Q: What does PBEsol on HSE06 geometries give for a N substitutional adjacent to an Au substitutional in c-Si (charge +1, spin 1/2, about C1 symmetry, nucleus: Si with 4 Si at 2.35 to 2.36 Å, 7.84 Å from the atom with the most spin)?
A: The spin density integrated over the atom's Voronoi cell is 0.029 electrons.

Task: estimate the PBEsol on HSE06 geometries result for Co on Si's site in 4H-SiC (P63mc) (4H polytype, charge 0, spin 1/2, on the hexagonal site of Si, about Cs symmetry, nucleus: Si with 4 C at 1.88 to 1.90 Å, 3.08 Å from the atom with the most spin, mean of 2 alike) (remark: may be spin-contaminated).
Answer: spin density integrated over the atom's Voronoi cell 0.003 electrons

Q: What does r2SCAN on HSE06 geometries give for a Mg dopant on a Hf site in monoclinic HfO2 (charge -1, spin 1/2, about C1 symmetry, nucleus: O with 3 Hf at 2.04 to 2.18 Å, 2.71 Å from the atom with the most spin) (remark: this charge is never the stable one)?
A: The spin density integrated over the atom's Voronoi cell is 0.060 electrons.